Computed values

[LDA] Pb2BiI [#166]: B_0 = 40 GPa